Simulation summary

cubic gadolinium tungsten oxide (Gd2W3O12) [P213] was studied in DFT (r2SCAN), where its volume equals 23.1 Å³/atom.
Within DFT-PBEsol, tetragonal niobium vanadium oxide (Nb4VO5) [P4/mmm] is found to have a volume of 11.8 Å³/atom.
Within hybrid DFT (HSE06), monoclinic platinum tin oxide (Pt2SnO6) [P21/c] is found to have a volume of 11.1 Å³/atom.
LaAsO [P21/m] was studied in DFT (r2SCAN), where its volume equals 21.9 Å³/atom.
Within DFT (r2SCAN), orthorhombic PdGeSe [Pca21] is found to have a volume of 18.7 Å³/atom.
Within DFT-PBEsol, triclinic calcium rhenium beryllium boride (Ca2Re8BeB7) [P1] is found to have a volume of 12.8 Å³/atom.
Within DFT (r2SCAN), orthorhombic Li-Ni-Ir-Zn compound Li3NiIr5Zn [Amm2] is found to have a volume of 13.1 Å³/atom.
alpha-AlHoB4 was studied in DFT (r2SCAN), where its volume equals 10.1 Å³/atom.